With harmonic transition-state theory on optB88-vdW//rev-vdW-DF2, we obtain for WBr* + H* → W* + HBr* on W(110) (remark: the same calculation in rev-vdW-DF2 missed its lab check on barriers; a lower minimum lies just before the saddle) a log10 of the forward rate constant in s⁻¹ at 200 °C, per site at unit coverages of -13.6, a log10 of the forward rate constant in s⁻¹ at 300 °C, per site at unit coverages of -8.9 and a log10 of the forward rate constant in s⁻¹ at 400 °C, per site at unit coverages of -5.5.

Calculations on the gas-phase dissociation InCl2(OSiMe3) → InCl2 + OSiMe3 with PBE0-D3(BJ)//ωB97X-D3(BJ) (remark: not checked against measurements) yield a bond dissociation energy at 0 K of 3.50 eV.

Calculations on gaseous RhF6 (name: rhodium hexafluoride) with binary-encounter-Bethe (BEB) theory on Hartree-Fock orbitals with an ωB97M-V threshold (remark: not checked against measurements; its ionization threshold is unsure; Hartree-Fock's electronic state may differ from DFT's) yield a maximum of the total ionization cross section σ_ion(E) for electron collisions of 9.04 Å² and an electron kinetic energy at the ionisation cross-section peak (E_peak) of 130 eV.

Calculations on an isolated pair of neutral Ni atoms (lowest electronic state found, the interaction energy over the bare nuclei's repulsion) with scalar-relativistic r2SCAN (remark: not checked against measurements) yield a screening function at an interatomic distance of 0.6 Å of 0.0332, a screening function at an interatomic distance of 0.7 Å of 0.0220, a screening function at an interatomic distance of 0.8 Å of 0.0150, a screening function at an interatomic distance of 0.9 Å of 0.0101, a screening function at an interatomic distance of 1 Å of 0.00661 and a screening function at an interatomic distance of 1.1 Å of 0.00427.

Calculations on an In atom (bonded to 5 O; to 6 O without the defect; 2.52 Å from the defect) at an O vacancy (charge +2; the missing O was bonded to 4 In; nearest metals In at 2.1 Å, In at 2.5 Å, In at 2.6 Å, In at 2.7 Å and Zn at 3.6 Å) in amorphous mixed oxide of indium, gallium and zinc in the atomic proportions 2:1:1 with HSE06 on r2SCAN geometries (remark: such values missed their lab check, which had only other elements; a learned potential made the glass) yield a nuclear quadrupole interaction constant C_Q(¹¹⁵In) of 339 MHz.

Calculations on isolated Mn atom on substrate-free single-layer h-BN with a 21.8° misorientation tilt boundary of pentagons and heptagons having homonuclear B-B bonds with rev-vdW-DF2 on r2SCAN+rVV10 geometries (remark: the same calculation in r2SCAN+rVV10 missed its lab check) yield a binding energy at the global-minimum site with respect to the free atom, positive if bound of 0.34 eV, an ETS (through-sheet penetration, free atom = 0) of 1.57 eV, a most favourable site energy, adatom on the perfect sheet taken as zero of -0.18 eV and an energy at the through-sheet saddle point with respect to an adatom on the defect-free sheet of 1.73 eV.

Calculations on the reaction Mo(cht)(CO)3 → C10H7MoO3* + H* (by C-H scission; Mo(cht)(CO)3 = tricarbonyl(cycloheptatriene)molybdenum) on Cu2O(100) with bridging OH at an areal density of 5.6/nm², standing in for copper's native oxide (A = 1.43 nm², P = 10 Pa) with transition-state theory on optB88-vdW//r2SCAN+rVV10 (remark: r2SCAN+rVV10 missed its lab check on sticking probabilities; with estimated vibrations) yield a log10 of the rate constant from the adsorbed state in s⁻¹ at 250 °C of -2.8.

Calculations on Ti on Si's site in beta-Si3N4 (P63/m) (neutral, 1e20 defects/cm³, 300 K, relaxation-time approximation) with r2SCAN + T-matrix and Boltzmann transport (remark: this method missed its lab check; this method makes the pure crystal's conductivity far too high) yield a phonon frequency at 50% cumulative lattice thermal conductivity of 3.4 THz and a phonon MFP Λ at κ_cum/κL = 50% of 400 nm.

Calculations on the reaction AlHFCl(g) + e⁻ → AlHF⁺(g) + Cl(g) + 2e⁻ with ωB97M-V//ωB97X-D3(BJ) (remark: not checked against measurements) yield a thermodynamic threshold (T = 0 K) of 12.78 eV.

With transition-state theory on ωB97M-V//r2SCAN+rVV10, we obtain for the reaction Ru(chd)(CO)3 → Ru(chd)(CO)2* + CO (Ru(chd)(CO)3 = tricarbonyl(1,3-cyclohexadiene)ruthenium) on amorphous Al2O3 with 7.2 OH per nm² (1.11 nm² cell, gas at 10 Pa) (remark: r2SCAN+rVV10 missed its lab check on sticking probabilities; one patch of a glass that a learned potential made; other bonds change too; the slab has a lower form) a log₁₀ of the net reaction rate per surface site (s⁻¹) at 150 °C, side reactions ignored of -9.0, a log₁₀ of the net reaction rate per surface site (s⁻¹) at 250 °C, side reactions ignored of -7.5, a log₁₀ of the net reaction rate per surface site (s⁻¹) at 350 °C, side reactions ignored of -6.4 and a log₁₀ of the net reaction rate per surface site (s⁻¹) at 450 °C, side reactions ignored of -5.6.

Calculations on the gas-phase reaction BMe2(OtBu) → BMe2 + OtBu with a collision-limit estimate on ωB97M-V//PBE0-D3(BJ) (remark: not checked against measurements) yield a log10 of the upper-bound first-order rate constant (s⁻¹) in the high-pressure limit at 200 °C of -42.4, a log10 of the upper-bound first-order rate constant (s⁻¹) in the high-pressure limit at 300 °C of -31.5 and a log10 of the upper-bound first-order rate constant (s⁻¹) in the high-pressure limit at 400 °C of -23.9.

Calculations on polar orthorhombic (Pca21) HfO2 with Ba on 3.12% of the cation sites and compensating vacancies on 1.56% of the O sites ((001) film at -2% biaxial strain, one quasi-random Hf31BaO63 cell, uniform polarization reversal with oxygen crossing the cation planes, through Pbcm) with r2SCAN+rVV10 (remark: this method missed its lab check; real films switch at far lower fields) yield a homogeneous-switching coercive field from the path's steepest slope, forward of 21.8 MV/cm and a backward intrinsic coercive field (maximum-slope estimate from the switching path) of 20.2 MV/cm.